Computed values

Crystal	Space group	Case	Functional	Surface energy [J/m2]
hexagonal Ba$_2$Bi$_2$OZn$_2$(10$\bar{1}$0) slab	P6$_3$/mmc	outermost layer a half layer of Ba, subsurface Zn$_2$Bi$_2$O	r²SCAN+rVV10	0.98
tetragonal Pd$_2$PrSi$_2$(103) slab	I4/mmm	outermost layer Pd, subsurface Si	DFT-r2SCAN	1.27
Mg4TiN4	P-1	(001) surface, ending in half a plane of Mg over N	DFT-r2SCAN	1.78
Ca5As3	P63/mcm	(10-11) surface, ending in half a plane of Ca over As	r²SCAN+rVV10	0.91